First-principles data

Formula & Space group & Functional & Theoretical density [g/cm^3] & Energy above the lowest-energy combination of other phases [meV atom⁻¹] & Cohesive energy (E_coh) [eV atom⁻¹] \\
\hline
calcium tin oxide Ca2SnO4 & Pmc21, orthorhombic & DFT (r2SCAN) & 4.84 & 47 & 5.37 \\